Computed values

formula & symmetry & system & method & result \\
\hline
orthorhombic Sn$_3$CuBa$_2$ & Fmmm, #69 & - & r²SCAN & lattice constant a 9.392 Å; lattice constant b 10.28 Å; lattice constant c 16.30 Å \\
trigonal Ge$_2$As$_2$Te$_5$ & P$\bar{3}$m1, #164 & Mo at the Ge position, 1 of 8 replaced & r²SCAN+rVV10 & lattice constant a 4.105 Å; lattice constant c 16.81 Å; mean distance from the doped site to its 6 nearest neighbours 2.814 Å; change in volume per atom -0.556 % \\
tetragonal BiZnPd$_6$ & P4/mmm, #123 & Pb at the Bi position, 1 of 4 replaced & r²SCAN & lattice constant a 4.008 Å; lattice constant c 7.879 Å; mean distance from the doped site to its 12 nearest neighbours 2.872 Å; change in volume per atom -0.192 % \\
monoclinic Ag$_6$YMg & C2/m, #12 & Lu at the Y position, 1 of 4 replaced & r²SCAN & lattice constant a 9.431 Å; lattice constant b 4.191 Å; lattice constant c 8.434 Å; mean distance from the doped site to its 12 nearest neighbours 2.996 Å; change in volume per atom -0.591 % \\
Ca2PdAl3 & R-3m & Ga substituting for Al, 1 in 12 & r²SCAN & lattice constant a 5.542 Å; lattice constant c 13.54 Å; mean distance from the doped site to its 6 nearest neighbours 2.793 Å; change in volume per atom -0.326 % \\
Pd2Au3In2 & - & (100) film, about 9 Å thick (on the ordered crystal's own axes) & PBEsol & lattice constant a 4.134 Å; lattice constant b 6.750 Å; mean distance to the nearest neighbour 2.723 Å; height between the outermost atoms 7.463 Å \\
O1-nickel dioxide & - & Sb at the Ni position, 1 of 9 replaced & r²SCAN+D3(BJ) & lattice constant a 2.826 Å; mean distance from the doped site to its 6 nearest neighbours 1.986 Å; change in volume per atom 3.580 % \\
B19 PdTi & - & Cu at the Pd position, 1 of 16 replaced & r²SCAN & lattice constant a 4.566 Å; lattice constant b 2.765 Å; lattice constant c 4.864 Å; mean distance from the doped site to its 12 nearest neighbours 2.764 Å; change in volume per atom -0.543 % \\
Rb2Ag2ZrSe2Te2 & C2 & - & HSE06 & lattice constant a 6.450 Å; lattice constant b 14.56 Å; lattice constant c 6.437 Å \\
triclinic ordered In$_{0.5}$Ga$_{0.5}$P$_{0.75}$Sb$_{0.25}$ & P1, #1 & - & r²SCAN & lattice constant a 4.105 Å; lattice constant b 7.173 Å; lattice constant c 7.178 Å \\
Sn$_3$PdBa & - & (100)-oriented slab, approximately 10 Å thick & PBEsol & lattice constant a 4.878 Å; lattice constant b 11.12 Å; mean distance to the nearest neighbour 2.831 Å; height between the outermost atoms 7.562 Å \\
WSSe & - & sheet & r²SCAN & lattice constant a 3.247 Å; lattice constant b 5.618 Å; height between the outermost atoms 3.357 Å \\